{"compound": "Ga2(SeO4)3", "space_group": "R-3, no. 148", "method": "r²SCAN", "mean Ga Bader volume [Å^3]": 6.8, "mean Se Bader volume [Å^3]": 8.0, "mean O Bader volume [Å^3]": 15.4}